Simulation summary

## orthorhombic AgAu5In2 [Pbam, no. 55]
DFT (r2SCAN) results
interband ε2 (3 eV): 6.0
interband ε2 (5 eV): 4.5

## orthorhombic CaLaIrCu [Amm2, no. 38]
DFT (r2SCAN) results
interband ε2 (0.5 eV): 30
interband ε2 (0.75 eV): 25
interband ε2 (1 eV): 25
interband ε2 (1.25 eV): 29
interband ε2 (1.5 eV): 26
interband ε2 (2 eV): 18

## hexagonal Zr4InC3 [P6_3/mmc, no. 194]
DFT (r2SCAN) results
interband ε2 (0.5 eV): 36
interband ε2 (0.75 eV): 28
interband ε2 (1 eV): 20
interband ε2 (1.25 eV): 21
interband ε2 (1.5 eV): 21
interband ε2 (2 eV): 19

## orthorhombic Sc6AuGa5 [Cmmm, no. 65]
DFT (r2SCAN) results
interband ε2 (3 eV): 15
interband ε2 (5 eV): 8.9

## tetragonal LaPd2GaGe [P4/nmm, no. 129]
DFT (r2SCAN) results
interband ε2 (0.5 eV): 80
interband ε2 (0.75 eV): 39
interband ε2 (1 eV): 21
interband ε2 (1.25 eV): 17
interband ε2 (1.5 eV): 14
interband ε2 (2 eV): 12

## rhombohedral La4Mg [R-3m, no. 166]
DFT (r2SCAN) results
interband ε2 (0.5 eV): 94
interband ε2 (0.75 eV): 64
interband ε2 (1 eV): 47
interband ε2 (1.25 eV): 38
interband ε2 (1.5 eV): 35
interband ε2 (2 eV): 21

## trigonal TaNbCTe2 [P3m1, no. 156]
r2SCAN+rVV10 results
interband ε2 (3 eV): 14
interband ε2 (5 eV): 10

## tetragonal CaRh2GeSi [I4mm, no. 107]
DFT (r2SCAN) results
interband ε2 (3 eV): 11
interband ε2 (5 eV): 5.5

## orthorhombic La2CuSn3 [Fmmm, no. 69]
DFT (r2SCAN) results
interband ε2 (0.5 eV): 21
interband ε2 (0.75 eV): 20
interband ε2 (1 eV): 27
interband ε2 (1.25 eV): 28
interband ε2 (1.5 eV): 32
interband ε2 (2 eV): 16

## NiIrCuSn [F-43m]
DFT (r2SCAN) results
interband ε2 (0.5 eV): 42
interband ε2 (0.75 eV): 22
interband ε2 (1 eV): 22
interband ε2 (1.25 eV): 23
interband ε2 (1.5 eV): 17
interband ε2 (2 eV): 12

## cubic Y4Ir7Ga6 [Im-3m, no. 229]
DFT (r2SCAN) results
interband ε2 (0.5 eV): 73
interband ε2 (0.75 eV): 68
interband ε2 (1 eV): 32
interband ε2 (1.25 eV): 23
interband ε2 (1.5 eV): 14
interband ε2 (2 eV): 15

## BaCuZnSn2 [I-4m2]
DFT (r2SCAN) results
interband ε2 (0.5 eV): 34
interband ε2 (0.75 eV): 13
interband ε2 (1 eV): 12
interband ε2 (1.25 eV): 15
interband ε2 (1.5 eV): 16
interband ε2 (2 eV): 17

## orthorhombic BaGa2 [Imma, no. 74]
DFT (r2SCAN) results
interband ε2 (3 eV): 20
interband ε2 (5 eV): 4.3

## hexagonal LaAgHg [P-6m2, no. 187]
DFT (r2SCAN) results
interband ε2 (3 eV): 8.4
interband ε2 (5 eV): 5.9

## orthorhombic LiCu6Al6 [Immm, no. 71]
DFT (r2SCAN) results
interband ε2 (0.5 eV): 89
interband ε2 (0.75 eV): 79
interband ε2 (1 eV): 58
interband ε2 (1.25 eV): 46
interband ε2 (1.5 eV): 31
interband ε2 (2 eV): 19

## MnAu5Zn4 [P4/mmm]
DFT (r2SCAN) results
interband ε2 (0.5 eV): 94
interband ε2 (0.75 eV): 44
interband ε2 (1 eV): 22
interband ε2 (1.25 eV): 10
interband ε2 (1.5 eV): 7.2
interband ε2 (2 eV): 8.6

## orthorhombic SrZn2GaGe [Imm2, no. 44]
DFT (r2SCAN) results
interband ε2 (0.5 eV): 43
interband ε2 (0.75 eV): 23
interband ε2 (1 eV): 13
interband ε2 (1.25 eV): 16
interband ε2 (1.5 eV): 17
interband ε2 (2 eV): 20

## hexagonal CuAuO2 [P6_3/mmc, no. 194]
DFT (r2SCAN) results
interband ε2 (0.5 eV): 7.5
interband ε2 (0.75 eV): 17
interband ε2 (1 eV): 31
interband ε2 (1.25 eV): 8.9
interband ε2 (1.5 eV): 4.5
interband ε2 (2 eV): 7.1

## cubic Ca3PdN [Pm-3m, no. 221]
DFT (r2SCAN) results
interband ε2 (0.5 eV): 6.5
interband ε2 (0.75 eV): 3.3
interband ε2 (1 eV): 2.0
interband ε2 (1.25 eV): 1.5
interband ε2 (1.5 eV): 2.1
interband ε2 (2 eV): 11

## Zr4GaGe3 [Pm]
DFT (r2SCAN) results
interband ε2 (3 eV): 15
interband ε2 (5 eV): 11

## cubic Zr6AuGa [Pm-3, no. 200]
DFT (r2SCAN) results
interband ε2 (0.5 eV): 73
interband ε2 (0.75 eV): 80
interband ε2 (1 eV): 57
interband ε2 (1.25 eV): 48
interband ε2 (1.5 eV): 42
interband ε2 (2 eV): 25

## orthorhombic MnAl2 [Cmcm, no. 63]
DFT (r2SCAN) results
interband ε2 (0.5 eV): 50
interband ε2 (0.75 eV): 44
interband ε2 (1 eV): 38
interband ε2 (1.25 eV): 39
interband ε2 (1.5 eV): 36
interband ε2 (2 eV): 26

## cubic Ti6IrAu [Pm-3, no. 200]
DFT (r2SCAN) results
interband ε2 (3 eV): 12
interband ε2 (5 eV): 8.2

## tetragonal Ca2ScPt7As3 [I-4m2, no. 119]
DFT (r2SCAN) results
interband ε2 (3 eV): 12
interband ε2 (5 eV): 7.9